First-principles data

When ZrSe₂Cl₂ (space group P1̄) is calculated with PET-OMAD-S+D3(BJ) (machine-learned potential), the G_VRH is 18.21 GPa, the modulus of elasticity (Hill average) is 45.81 GPa and the ν_VRH is 0.258.